Within r2SCAN molecular dynamics, the recoil ejection of OH from the surface of amorphous SiO2 with OSiMe3 and OH coverages of 2.1 and 2.1 nm⁻² respectively (kick along the outward normal to the group OH as a whole, which has 1 O-Si bond to the surface and whose O lies 4.09 Å below the highest atom, 1.45 nm² cell at 0 K, one trajectory after a recoil of 8.33 eV) (remark: may be off, as the trajectory didn't conserve energy well; a learned potential made the glass) is found to have a maximum substrate atom displacement at the moment of OH escape of 3.06 angstrom. The recoil ejection of SiO from the surface of Si0.5Ge0.5(100)-(2×1), with one H on each dimer atom, then modified (added O: 0.8 per nm²) (kick along the outward normal to the group SiO as a whole with ligands that it shared with its neighbours, which has 3 Si-Ge and 1 O-Si bonds to the surface and whose Si lies 2.83 Å below the highest atom, 1.22 nm² cell at 0 K, one trajectory after a recoil of 10.31 eV) was studied in r2SCAN molecular dynamics, where its maximum substrate atom displacement at the moment of SiO escape equals 1.69 angstrom. The recoil ejection of SiF from the surface of initially bare β-Si3N4(10-10), then modified (added HF: 0.8 per nm²) (kick along the outward normal to the group SiF as a whole, which has 3 Si-N bonds to the surface and whose Si lies 1.58 Å below the highest atom, 1.32 nm² cell at 0 K, one trajectory after a recoil of 15.37 eV) was studied in r2SCAN molecular dynamics, where its maximum substrate atom displacement at the moment of SiF escape equals 0.93 angstrom. The recoil ejection of Al(NH2) from the surface of AlN(10-10) fully terminated with NH2 on the top Al atoms and H on the top N atoms, one per atom (kick along the outward normal to the group Al(NH2) as a whole, which has 3 Al-N bonds to the surface and whose Al lies 2.49 Å below the highest atom, 0.93 nm² cell at 0 K, one trajectory after a recoil of 17.25 eV) was studied in r2SCAN molecular dynamics, where its maximum substrate atom displacement at the moment of Al(NH2) escape equals 2.58 angstrom.